Simulation summary

Q: What does DFT-r2SCAN give for CaSnP2O8 [C2/m]?
A: The effective mass of electrons is 0.66 mₑ.

Q: What does vdW-DF3-opt2 give for ZnMoO4 [I41/a]?
A: The effective mass of electrons is 0.97 mₑ.

Task: estimate the r2SCAN-L result for MgSnCl6 [R-3, no. 148].
Answer: effective mass of electrons 0.80 mₑ

Task: estimate the MS0 result for AgHg2LuSe2S2 [Cm, no. 8] (remark: doubtful: the gap is so narrow that the bands may be inverted).
Answer: effective mass of electrons 0.09 mₑ

Task: estimate the DFT-HSE06 result for Mg2Cd2ZnS5 [Cm, no. 8].
Answer: effective mass of electrons 0.22 mₑ

Q: What does DFT-HSE06 give for KCa2TaO5 [Immm]?
A: The effective mass of electrons is 1.13 mₑ.

Task: estimate the DFT-PBEsol result for Cs6H4IBr [C2/m, no. 12].
Answer: effective mass of electrons 0.49 mₑ

Task: estimate the DFT (LDA) result for Zn4SSe2Te [Amm2, no. 38].
Answer: effective mass of electrons 0.10 mₑ